First-principles data

Task: estimate the r²SCAN+rVV10 result for the etch step (*N)2(*NH)Si(NH2) + HF(g) + MeOH(g) → (*N)2(*NH)SiF + CH3OH(g) + NH3(g) (HF replacing NH2, with MeOH as the proton's relay) on β-Si₃N₄(0001) terminated with 6.0 NH₂/nm² and 6.0 NH/nm² (simulation cell with a 1.50 nm² cross-section parallel to the surface) (remark: this method missed its lab check on barriers).
Answer: ΔE_TS (relative to the separated reactants) -0.36 eV and reverse activation energy from the adsorbed products 1.52 eV